Simulation summary

compound; space group; method; result
Ba2PdSn6; P-3m1, no. 164; the bands' velocities (r2SCAN, with PBEsol's spin-orbit correction); plasma frequency ω_p (r²SCAN, with any spin-orbit correction) 3.68 eV
Gd2SeI2; R-3m, no. 166; r2SCAN+rVV10; heat of formation -1.76 eV per atom